Simulation summary

Crystal	Symmetry	Case	Theory	Calculated Eg [eV]
rhombohedral LiMnF3	R-3, No. 148	(11-20) plane strained biaxially by -1.5%	r²SCAN	3.8